Simulation summary

r2SCAN+rVV10 gives pyridine adsorbed on fluorinated wurtzite ZnO(0001), with 5.6 bridging F per nm² (adsorbed as the whole molecule, 0.92 per square nanometre) (remark: the slab has an unscreened polarization field; a bond of the surface opens) a shortest interfacial N-Zn bond, adsorbate N to substrate Zn of 2.06 angstrom.